Computed values

When Bi2In6SbTe2Se in Cm, #8 is calculated with PET-MAD-S 1.6 (machine-learned potential) (remark: doubtful: the cell and its end members may not have kept one structure), the energy of mixing from In6Sb3Te2Se and In6Bi3Te2Se in the C2/m structure is -0.394 meV/atom.